Simulation summary

r²SCAN gives ScNi4Zn (F-43m) a mean Bader basin volume (Sc) of 10.1 Å³, a mean Bader basin volume (Ni) of 12.8 Å³ and a mean Bader basin volume (Zn) of 13.4 Å³.
r²SCAN gives Zr5Ni2Ir (I4/mcm, tetragonal) a mean Bader basin volume (Zr) of 16.0 Å³, a mean Bader basin volume (Ni) of 19.3 Å³ and a mean Bader basin volume (Ir) of 30.5 Å³.
r²SCAN predicts that W3Ni2N (P4132, cubic) has a mean Bader basin volume (W) of 13.7 Å³, a mean Bader basin volume (Ni) of 11.8 Å³ and a mean Bader basin volume (N) of 8.1 Å³.
r2SCAN+rVV10 gives C32H32N2O4Zn (C2) a mean Bader basin volume (N) of 12.9 Å³, a mean Bader basin volume (H) of 6.7 Å³, a mean Bader basin volume (Zn) of 11.2 Å³, a mean Bader basin volume (C) of 10.0 Å³ and a mean Bader basin volume (O) of 15.2 Å³.